At the harmonic transition-state theory on optB88-vdW//rev-vdW-DF2 level, the SiH2OH* fragmentation step giving SiH2* + OH* on an Ru(10-11) slab (remark: the same calculation in rev-vdW-DF2 missed its lab check on barriers; the barrier may be far too high, as the path may not begin at the reactant's lowest pose; no saddle, as the path falls straight to the products) shows a log10(k_f/s⁻¹) at 200 °C of 2.1, a log10(k_f/s⁻¹) at 300 °C of 3.8, a log10(k_f/s⁻¹) at 400 °C of 5.0 and a log₁₀(k_−1/s⁻¹), reverse step, per site with θ = 1 for each reacting adsorbate, T = 300 °C of 8.1.
At the harmonic transition-state theory on r2SCAN+rVV10//rev-vdW-DF2 level, the reaction cyclo[C(CH2CH3)CH2CHCHCHCH]* → PhEt* + H* on Mo(110) (PhEt: ethylbenzene) (remark: the same calculation in rev-vdW-DF2 missed its lab check on barriers) shows a log10(k_f/s⁻¹) at 200 °C of 13.0, a log10(k_f/s⁻¹) at 300 °C of 13.1, a log10(k_f/s⁻¹) at 400 °C of 13.1 and a log₁₀(k_−1/s⁻¹), reverse step, per site with θ = 1 for each reacting adsorbate, T = 300 °C of 3.4.